Computed values

Ba₂InO₃Cl in #129 by HSE06 hybrid DFT => computed electronic band gap 3.40 eV
FeNi₇ in #225 by GGA-PBEsol => elastic constant C44 153.2 GPa, largest atomic spin magnetic moment 2.808 μB, polycrystalline Poisson's ratio ν (Hill average) 0.293, polycrystalline longitudinal sound velocity 6.380 km/s, transverse acoustic velocity v_T in polycrystalline form 3.452 km/s, Debye temperature from elastic constants 524.0 K
defect chalcopyrite MgGa₂Se₄ by vdW-DF3-opt2 => average volume per atom 25.3 Å3/atom
K₂PF₅ in #107 by SevenNet-l3i5 (machine-learned potential) => compression modulus 20 GPa
Ba₂HgO₂Br₂ in #12, uniaxial [001] strain of -1.2% by r2SCAN meta-GGA => average volume per atom 26.5 Å3/atom
Bi2VO5 in Cmc21 by GGA-PBEsol => density of electronic states g(E) within roughly 0.4 eV on either side of the Fermi level 0.273 states/eV per atom, electron spin polarization in an energy window around E_F 56.44 %, largest atomic spin magnetic moment 0.682 μB
Sc4In3N7 in R3m, -1.5% uniaxial strain along [0001] by DD-r2SCANH => computed electronic band gap 2.00 eV
ZnAl2O4 spinel in Fd-3m by AM05 (remark: doubtful: it includes the strain energy of another functional's geometry) => enthalpy of formation -2.56 eV atom⁻¹ [expt.: formation enthalpy -2067 kJ/mol (cubic)]